1. C [#227], nitrogen at a substitutional site adjacent to tin at a substitutional site, charge -1, Cs symmetry, local vibrational mode: the only one, an asymmetric C-N-C stretch: DFT-r2SCAN fraction of the mode's kinetic energy localized on the defect's N atom 0.56, fraction of the mode's kinetic energy on a C atom 1.34 Å from the defect's N atom 0.24, fraction of the mode's kinetic energy on a C atom 1.35 Å from the defect's N atom 0.18, angle between ⟨110⟩ and the displacement of the defect N atom 3 degrees
2. HfSiO4 [I41/amd], Si on Hf's site next to Si on Hf's site, charge +3, C1 symmetry, local vibrational mode: the 3rd highest of 4 found about its light atoms, in a phonon gap: DFT-r2SCAN (remark: further local modes may be missing) fractional contribution of one of the defect's two silicon atoms to the kinetic energy of the mode 0.03, fractional contribution to the mode's kinetic energy from the smaller contributor of 2 oxygen atoms 1.68 Å from the defect's silicon 0.03, fraction of the mode's kinetic energy on one O atom 1.72 Å from the defect Si atom 0.03
3. wurtzite ZnO [P63mc], Li on Zn's site next to interstitial Li, charge 0, Cs symmetry, local vibrational mode: the 4th highest of 8, in a phonon gap: DFT-r2SCAN (remark: the structure may be metastable in r2SCAN) E_kin(atom)/E_kin(mode) for the defect Li farther from its nearest O 0.27, proportion of the vibrational mode's kinetic energy carried by an O neighbour 1.95 Å away from the Li of the defect (greater share of 2 such neighbours) 0.22, fractional contribution to the mode's kinetic energy from the smaller contributor of 2 oxygen atoms 1.95 Å from the defect's lithium 0.22, squared amplitude of the normalized mass-weighted eigenvector on a Zn atom 2.56 Å from the defect Li, largest of 4 such values 0.04, mode KE fraction on one Zn at 2.56 Å from defect Li (2nd highest of 4 values) 0.04, mode KE fraction on one Zn at 2.56 Å from defect Li (3rd highest of 4 values) 0.03
4. 2H-MoS2 [P63/mmc], Nb on Mo's site next to O on S's site, 2H polytype, at the measured lattice, charge -1, Cs symmetry, local vibrational mode: the 4th highest of 4, mostly of atoms other than the defect's O, in a phonon gap: DFT-r2SCAN mode KE fraction on one Mo at 2.06 Å from defect O (higher of 2 values) 0.20, squared amplitude of the normalised mass-weighted eigenvector on a Mo atom 2.06 Å from the defect O, smaller of 2 such values 0.19, fraction of the mode's kinetic energy on a Nb atom 2.08 Å from the defect's O atom 0.18